a dielectric-dependent hybrid with spin–orbit coupling predicts that β-(InxGa1−x)2O3 (x = 0.125)/β-Al0.25In0.25Ga1.5O3, strained to β-Ga2O3 (001) has a conduction band offset (β-Al0.25In0.25Ga1.5O3 relative to β-In0.25Ga1.75O3) of 0.164 eV, a theoretical energy gap of β-In0.25Ga1.75O3 of 4.863 eV and a theoretical energy gap of β-Al0.25In0.25Ga1.5O3 of 5.036 eV.
HSE predicts that Si(111)/IrSi(001) heterointerface with As atoms occupying Si sites (at a coverage of 1.3 × 10¹⁴ atoms cm⁻²) (remark: an idealized interface; the same calculation in r2SCAN failed its lab check) has a Schottky barrier height for electrons of 0.28 eV and a Schottky barrier height for holes of 0.87 eV.
r²SCAN+rVV10 predicts that the hexagonal Ti2AlC(0001)/FeB-type ZrGe(001) interface has a W_sep of 3.57 J/m^2, a smallest cross-interface atomic separation of 2.53 Å and a contact potential difference of 0.93 eV.
r²SCAN with HSE06 band edges predicts that the interface between MgPd and AlN(10-10) (remark: this method failed its lab check) has an n-type Schottky barrier height of 2.33 eV and a p-type Schottky barrier height of 3.28 eV.
r²SCAN+rVV10 with HSE06 band edges predicts that a tetragonal Pt3Ge(101)/hexagonal GaS(0001) Schottky contact (remark: this method failed a lab check: a barrier's change between two metals on one substrate) has an n-type Schottky barrier height of 0.64 eV and a p-type Schottky barrier height of 1.63 eV.
r²SCAN with HSE06 band edges gives the interface between Pt2Sn3 and Si(001) (remark: this method failed its lab check) an n-type Schottky barrier height of 0.75 eV and a p-type Schottky barrier height of 0.37 eV.
r²SCAN with HSE06 band edges predicts that the interface between ErAu and Ge(110) (remark: this method failed its lab check; 4f levels left out) has an n-type Schottky barrier height of 0.51 eV and a p-type Schottky barrier height of 0.14 eV.
r²SCAN+rVV10 with HSE06 band edges gives a rhombohedral Bi2GeTe4(0001)/monoclinic PbTi3O7(001) junction a valence band offset (Bi2GeTe4 relative to PbTi3O7) of 1.79 eV.